Calculated properties

Nb4Cr in R-3m; r2SCAN+rVV10; V/N 16.6 Å³/atom
Hf2TaC3 in P-3m1; DFT-HSE06; wavenumber of the lowest-lying optical phonon at the Brillouin zone centre (negative if imaginary) 102.3 cm⁻¹
CuIn3As2Se2 in P-4m2; DFT-r2SCAN; second-order elastic constant C44 33.96 GPa; ν_VRH 0.309; longitudinal wave velocity of the polycrystalline aggregate 4.037 km/s; S-wave velocity of the polycrystalline material 2.123 km/s; Debye temperature from elastic wave velocities 236.9 K
Si2GeSn in P3m1; DFT-PBEsol; V/N 24.0 Å³/atom
Ti2Pt2S3Se5 in Pm, +2.25% uniaxial strain along [001]; HSE06+D3(BJ); strain energy 1.099 meV atom⁻¹; applied uniaxial stress (σ > 0 for tension) 0.851 GPa
Lu3O4Br in P4/mmm; DFT-HSE06; calculated minimum vertical band gap 2.982 eV
HfTiSi in P4/nmm, +1.6% uniaxial strain along [110]; PBEsol+DMFT; largest screened d-shell local moment in the paramagnetic phase 0.280 μ_B; largest instantaneous d-shell moment m_inst 1.653 μ_B; m*/m_band 1.218
IrAl3 in Cmcm; DFT-r2SCAN; λ_e-ph 0.233; electronic mean free path at T = 300 K 15.56 nm
KAsS2 in P-3m1; DFT-PBEsol; index of refraction at 193 nm 0.703; imaginary part of the refractive index at 193 nm 1.452; direction-averaged n(0) 3.186
LaAgCuGa3 in P-6m2; DFT-r2SCAN; heat of formation -0.41 eV per atom
In2Ga2AsSb3 in P-4m2; HSEsol; calculated minimum vertical band gap 0.353 eV; hole conductivity effective mass (directional harmonic mean) 0.060 m_e
Cd2SeTe in I-42d, at 1.5 GPa; RS-DDH; calculated band gap 1.51 eV
Ti3TaAl2C2 in P3m1; PET-OMat-S (machine-learned potential) (remark: without LO-TO splitting); ω_max(Γ) 662 cm⁻¹
SrMgZnAl2 in I-4m2; MACE-MPA-0 (machine-learned potential); second-order elastic constant C44 33.14 GPa; ν_VRH 0.251; longitudinal wave velocity of the polycrystalline aggregate 4.692 km/s; S-wave velocity of the polycrystalline material 2.706 km/s; Debye temperature from elastic wave velocities 312.8 K
InGa2AlSb2As2 in Cm, -3% uniaxial strain along [001]; mBEEF; V/N 26.9 Å³/atom
BaCaBiTaO6 in R3; DFT-PBEsol; V/N 14.8 Å³/atom